Computed values

compound	space group	case	method	Cu–neighbour distance averaged over the 8 closest atoms [Å]
Ru2Cu2NbTaTi2	Pmm2	superlattice with a 2 + 2 repeat	DFT (r2SCAN)	2.679